wurtzite BeO (space group P63mc), interstitial Au / r2SCAN meta-GGA (remark: the spin is unsure; a lower state may be missing; the guest may have taken a host atom's site) / no. of unpaired electrons for defect charge -1: 0.0
monoclinic ZrO2 (space group P21/c), Al on Zr's site next to Si on Zr's site, charge -1, atom: O with 1 Si at 1.66 Å, 1 Al at 1.98 Å and 1 Zr at 2.19 Å, 1.7 Å from the defect / r2SCAN meta-GGA / QTAIM atomic charge of O in the ground state: -1.56 e / Bader charge difference Δq of O (defective minus pristine crystal): -0.26 e
a 5-atom Sb cluster on hydroxylated α-Al2O3(0001), with 15.3 bridging OH per nm², lowest form found, unreacted with the surface / r2SCAN+rVV10 (remark: this method missed its lab check) / Eb = [n E_adatom/slab − E_cluster/slab − (n − 1) E_slab]/n: 1.82 eV / single-atom removal energy, referenced to an isolated adatom on the surface: 1.19 eV / mean adsorption energy per atom relative to free atoms (positive = exothermic): 2.27 eV / E_3 + E_2 − EN (adsorbed clusters, N the total number of atoms): 1.77 eV
β-gallia (space group C2/m, no. 12), substitutional Hf on the Ga site next to substitutional Zn on the Ga site (Hf_Ga–Zn_Ga), charge +1, spin 1/2, on the Ga site with 4 O at a mean 1.84 Å and the Ga site with 6 O at a mean 2.00 Å, about C1 symmetry, nucleus: Ga with 6 O at 1.92 to 2.06 Å, 2.02 Å from the atom with the most spin / r2SCAN on HSE06 geometries / local spin population from Voronoi analysis: -0.005 electrons
[Au(NH2OH)2]⁺(aq), linear, singlet, ligand bound by 2 amine N, protonated at O on N ×2; ligand, in any protonation state: hydroxylamine / B3LYP-D4/C-PCM with no outer waters / Au–N(amine) bond length: 2.067 Å
abstraction reaction Pt(CH3)2(CO)2 + NH2 → Pt(CH2)(CH3)(CO)2 + NH3 in the gas phase / transition-state theory with Eckart tunneling on ωB97M-V//ωB97X-D3(BJ) (remark: not checked against measurements) / log10(k∞/cm³ molecule⁻¹ s⁻¹) at 100 °C: -16.6 / log10(k∞/cm³ molecule⁻¹ s⁻¹) at 200 °C: -16.0 / log10(k∞/cm³ molecule⁻¹ s⁻¹) at 300 °C: -15.5 / log10(k∞/cm³ molecule⁻¹ s⁻¹) at 400 °C: -15.1
[Ru(C2H7NO)(OH)(H2O)4]⁺(aq), octahedral, singlet, ligand bound by 1 amine N, protonated at alcohol O; ligand, in any protonation state: ethanolamine / B3LYP-D4/C-PCM with no outer waters / highest vibrational wavenumber in the harmonic approximation: 3819 1/cm
gas-phase proton-transfer reaction MoCl4 + CH3CH2OH → Mo(CH3CH2O)Cl3 + HCl / transition-state theory with Eckart tunneling on r2SCAN-D4//ωB97X-D3(BJ) (remark: the same calculation in ωB97M-V missed its lab check on rates; overstated, as the saddle lies below the reactants) / log10(k∞/cm³ molecule⁻¹ s⁻¹) at 100 °C: -12.8 / log10(k∞/cm³ molecule⁻¹ s⁻¹) at 200 °C: -13.1 / log10(k∞/cm³ molecule⁻¹ s⁻¹) at 300 °C: -13.2 / log10(k∞/cm³ molecule⁻¹ s⁻¹) at 400 °C: -13.3
orthorhombic iridium monosilicide (space group Pnma, no. 62), Cl bound to the Ir vacancy, Cl next to 4 Si and 1 Ir / r2SCAN meta-GGA (remark: not checked against measurements; the small cell strains the interstitial, raising its energy) / vacancy trapping energy of interstitial chlorine neglecting zero-point energy (positive when trapping is favorable): 3.34 eV / ZPE-corrected binding energy of interstitial chlorine to the vacancy (positive for attraction): 3.36 eV
As vacancy in the interfacial region of pseudomorphic In0.5Ga0.5As on InP(001), 0.8 Å into the In0.5Ga0.5As from interface 1 / TASK (remark: one site in one model; a metastable level in HSE06; the same calculation in HSE06 missed its lab check) / defect transition level (+1/0) above EV of In0.5Ga0.5As: 0.52 eV / defect transition level (0/-1) above EV of In0.5Ga0.5As: 0.49 eV
gaseous Mo(iPrCp)H2, name: dihydrido(isopropylcyclopentadienyl)molybdenum / binary-encounter-Bethe (BEB) theory on G0W0 levels//ωB97X-D3(BJ) (remark: not checked against measurements) / Maxwellian electron-impact ionization rate coefficient at Te = 2 eV: 1.3e-15 m³/s / Maxwellian electron-impact ionization rate coefficient at Te = 3 eV: 8.3e-15 m³/s / Maxwellian electron-impact ionization rate coefficient at Te = 5 eV: 4.6e-14 m³/s / Maxwellian electron-impact ionization rate coefficient at Te = 10 eV: 2.1e-13 m³/s
surface-bound CH3CHNCH3 on aluminum-terminated NiAl(100) / rev-vdW-DF2 / ΔZPE_ads: 0.03 eV / q_Bader(ads): -1.60 e / ΔΦ upon adsorption (1 adsorbate per 1.0 nm²): -0.51 eV / maximum harmonic vibrational wavenumber of the adsorbate: 2992 1/cm
hexagonal ruthenium metal (space group P6_3/mmc, no. 194), Ar interstitial migration, in the fastest direction, within the (001) plane / RPBE + harmonic transition-state theory on rescaled r2SCAN geometries and vibrations (remark: not checked against measurements; the small cell strains the interstitial, raising its energy; the small cell strains the saddle, raising its energy; most of the impurity would be trapped at vacancies, so a measured diffusivity would be lower) / log10 of the diffusion coefficient in m²/s at 100 °C: -17.4 / log10 of the diffusion coefficient in m²/s at 400 °C: -12.5 / log10 of the diffusion coefficient in m²/s at 800 °C: -10.2 / Arrhenius activation energy Ea of diffusion at 400 °C: 0.81 eV / log₁₀[D₀/(m² s⁻¹)] at 400 °C: -6.4
cubic Ga7AlAs8 (space group F-43m, no. 216), substitutional Mo on the Ga site (Mo_Ga), an ordered alloy, on the 4a site with 4 As neighbours at a mean 2.46 Å, in the growth that favours it most, with chemical potentials relative to the elements of -0.36 eV for Mo and -0.65 eV for Ga / r2SCAN with HSE06 band edges (remark: the defect may not keep this charge in a larger cell; not checked against measurements) / formation energy in the -2 charge state with the Fermi level at the valence band maximum: 5.74 eV
bare β-Si3N4(0001), C atom (in C6H18N3Si; bonded to 2 H and N, and to Si of the surface) of reacted SiH(NMe2)3 (split into C6H18N3Si (on N and Si) and H (on N)), coverage 0.67 per nm² / r2SCAN+rVV10 (remark: the surface is metastable, as it has a lower form; other products may be lower) / internuclear distance of the carbon-hydrogen bond: 1.10 Å / internuclear distance of the carbon-nitrogen bond: 1.47 Å / interatomic distance of the C-Si bond (adsorbate to substrate): 1.88 Å / height z (z = 0 at the top heavy atom of the adsorbate-free surface): 1.4 Å
amorphous indium gallium zinc oxide with an atomic ratio of In:Ga:Zn = 5:1:6, In atom (bonded to 5 O; 3.31 Å from the defect) at an O vacancy (charge +2; the missing O was bonded to 2 In and 2 Zn; nearest metals Zn at 2.1 Å, In at 2.2 Å, In at 2.3 Å, Zn at 2.4 Å and Zn at 3.2 Å) / r2SCAN meta-GGA (remark: not checked against measurements; a learned potential made the glass; without the cell's charged background, about 0.2 eV higher per unit of positive charge; with the core hole its sign may differ) / initial-state In 1s core-level binding energy shift relative to the In average in the defect-free film: -0.28 eV / In 1s BE shift (initial state only, same atom, defective minus pristine): -0.23 eV
a-In-Zn-O (cation ratio In:Zn = 5:1), Zn atom (bonded to 4 O; 3.43 Å from the defect) at interstitial H (charge -1; as a hydroxyl; nearest metals Zn at 2.5 Å, In at 2.7 Å, In at 2.9 Å, In at 2.9 Å and In at 3.1 Å) / LAK on r2SCAN geometries (remark: such values missed their lab check; a learned potential made the glass; it may ionize in a larger cell; metals trap two of the electrons, and in HSE06 such forms are almost never as stable as charge +1; includes a lasting rearrangement of the glass) / zinc-67 quadrupolar coupling C_Q: -24.5 MHz
hexagonal vanadium mononitride (space group P-6m2, no. 187), Cl interstitial migration, at rest Cl takes a site of N and pushes that atom out, at the highest saddle for diffusion along [001], Cl next to 2 N and 3 V, host N displaced off the lattice sites / r2SCAN meta-GGA / partial charge on chlorine from Bader analysis: -0.54 e / volume of the Cl atom's Bader basin: 11.5 Å3
a-Ga-Zn-O (cation ratio Ga:Zn = 1:5), O atom (neighbours Ga at 1.85 Å (which has 4 O), Zn at 1.91 Å (4 O), Zn at 1.98 Å (4 O), Zn at 2.40 Å (4 O)), defect-free, quenched sample 5, 1 eV broadening, energy scale calibrated to ZnO's measured peak / r2SCAN with half a core hole (remark: such values missed their lab check; a learned potential made the glass) / E_onset (O K-edge, σ = 0.25 Mb): 532.42 eV / center of mass of the O K-edge XAS spectrum between 528 and 548 eV: 539.17 eV / O K-edge XAS peak position (1st of 4 peaks): 534.3 eV / hν at the 2nd of 4 O K-edge absorption maxima: 537.7 eV / oxygen K-edge NEXAFS peak position (3rd peak out of 4): 541.8 eV / position of the 4th of 4 absorption peaks at the O K edge: 545.9 eV
a-LaAlO3, reaction La-O + CH3OH → La-OCH3 + H-O of one molecule with one La-O bond, at one 2.64 Å bond picked as typical, with the attacked La bonded to 7 O, and the leaving O to 2 Al and 1 La at angles of 92° and 113° to the bond / PBE0-D3(BJ) on r2SCAN+rVV10 geometries (remark: the same calculation in r2SCAN+rVV10 missed its lab check on reaction energies; a learned potential made the glass; other bonds change too; the search is unsure in glasses with a metal; the attacked bond doesn't fully break) / energy of the product minus that of the free molecule plus the empty glass: 2.11 eV
orthorhombic rhodium monosilicide (space group Pnma, no. 62), freestanding 1.91 nm (001) film, 24 atomic layers, both faces Si-terminated and cut 0.93 Å above the next Rh layer / PBEsol + non-self-consistent spin-orbit coupling on rescaled r2SCAN geometries / DOS at EF: 0.293 states/(eV atom)
added Ag atom in a-SiN:H (H content 20 at.%), charge 0, mean over cells' lowest sites / r2SCAN meta-GGA (remark: the glass is a bond-switching model) / atoms-in-molecules (AIM) charge on Ag: 0.21 e / M_tot: 1 Bohr magnetons
tetragonal ruthenium oxide (space group P4_2/mnm, no. 136), C interstitial migration / r2SCAN+rVV10 on rescaled r2SCAN geometries (remark: not checked against measurements; run without spin, though r2SCAN would give the crystal moments; one hop wasn't confirmed by a DFT saddle, so a barrier may be higher) / 3D migration energy barrier Em without zero-point correction: 1.41 eV / activation energy for three-dimensional migration including r2SCAN zero-point energy: 1.37 eV
WSi2 (space group I4/mmm), K migration by the vacancy mechanism, on Si's site, paired with a vacancy of Si / RPBE on r2SCAN geometries (remark: the same calculation in r2SCAN missed its lab check; may not be converged with the cell's size) / activation energy of diffusion at a fixed vacancy concentration: 0.30 eV
the aqueous cleavage of the Si-Si bond of SiF3-SiH2PH2 (a cluster model of phosphorus-doped silicon) by HF, 3 further explicit waters, etchant at 1 mol/L, associative path / ωB97M-V/C-PCM//B3LYP-D4 (remark: this method missed its lab check; the change with temperature is unreliable) / lg(k/s⁻¹) per bond from Eyring theory at 80 °C and c(etchant) = 1 mol/L: -7.2
Cu3Sn (space group Pmmn), D0a structure, axes b < c < a, in tension along [100], other stresses relaxed / r2SCAN meta-GGA / tensile modulus at low strain: 128 GPa
amorphous indium gallium zinc oxide with an atomic ratio of In:Ga:Zn = 2:1:1, O atom (bonded to 2 In and 2 Zn; 3.15 Å from the defect) at an O vacancy (charge 0; the missing O was bonded to 1 In and 2 Ga; nearest metals Ga at 1.1 Å, Ga at 1.7 Å, In at 2.6 Å, In at 3.0 Å and Zn at 3.3 Å) / r2SCAN meta-GGA (remark: not checked against measurements; a learned potential made the glass; with the core hole its sign may differ) / initial-state O 1s core-level binding energy shift relative to the O average in the defect-free film: 0.64 eV / O 1s BE shift (initial state only, same atom, defective minus pristine): -0.03 eV
the reaction HCOOH* → HCO* + OH* on Ir(111) precovered with 1.2 (EtCp) per nm², 1.61 nm² cell / harmonic transition-state theory on RPBE//rev-vdW-DF2 / log10(k_rev/s⁻¹) at 300 °C, per site at unit coverages: 9.4
uncovered (0001) face of cobalt, O atom (bonded to Mo, and to 3 Co of the surface) of intact adsorbed MoOCl4, coverage 1.19 per nm² / PBEsol ΔSCF on r2SCAN+rVV10 geometries (remark: not checked against measurements; at best metastable, as a reacted form is lower) / O 1s BE shift (after adding the work function of the surface without adsorbates, reference: O attached to Mo in MoOCl4 vapor): -3.09 eV
bond scission of adsorbed Al(CH3)F2 that gives Al(CH3)F* and F* on platinum (111) / harmonic transition-state theory on RPBE//rev-vdW-DF2 / log10 of the reactive sticking coefficient at 300 °C: -10.8
3C-carborundum (space group F-43m, no. 216), N at an interstitial site (N_i), 3C polytype, charge -1, C1 symmetry / HSE06 at r2SCAN's lattice / nitrogen–carbon bond distance in the defect center: 1.422 Å
gaseous AsF2Cl, name: chlorodifluoroarsine / G0W0@ωB97X-D3(BJ)//ωB97X-D3(BJ) / negative of the energy of occupied level 7 relative to vacuum, counted from the highest, degenerate levels grouped: 16.7 eV / negative of the energy of occupied level 8 relative to vacuum, counted from the highest, degenerate levels grouped: 16.9 eV / negative of the energy of occupied level 9 relative to vacuum, counted from the highest, degenerate levels grouped: 17.5 eV